First-principles data

Crystal, Space group, Case, Method, Lowest optical phonon at the zone centre (negative if imaginary) [cm⁻¹]
Sb2Te3, -, "sheet, +0.8% uniaxial strain along a shortest lattice vector", PBE, 44.38
orthorhombic Sc3Ga2N5, No. 71, using the Sc3In2N5 cell parameters, PBEsol, -141.7
cubic Ca2FeTeO6, No. 225, -, SevenNet-l3i5 (machine-learned potential), -232.6
Co4GeSi3, R3, at 16 GPa, SevenNet-0 (machine-learned potential), 171.0